Zn in bcc Mo (lattice diffusion) by RPBE (remark: the same calculation in r2SCAN missed its lab check) => diffusion barrier of the Zn_MoV_Mo pair 1.33 eV